{"formula": "tetragonal CoFe₂Mn₂Ni", "sg": "P4mm", "case": "(1+1) SL", "xc": "DFT (LDA)", "density of states N(E) averaged over approximately EF ± 0.4 eV [states/eV per atom]": 1.490, "spin polarization around the Fermi energy [%]": 5.71, "maximum local spin moment [μ_B]": 2.396}
{"formula": "ZrTiSi2N4O2", "sg": "P1", "case": "1 + 1 superlattice", "xc": "DFT-PBE", "average nearest-neighbor distance around Ti (CN = 5) [Å]": 2.068}
{"formula": "InS", "case": "two-dimensional crystal, bilayer, 180° twist, S above a hollow site", "xc": "PBE+D3(BJ)", "electron affinity (EA) [eV]": 4.76}
{"formula": "trigonal MoN₄Nb₂Ti", "sg": "P-3m1", "case": "(1+1) SL", "xc": "DFT-r2SCAN", "density of states N(E) averaged over approximately EF ± 0.4 eV [states/eV per atom]": 0.472}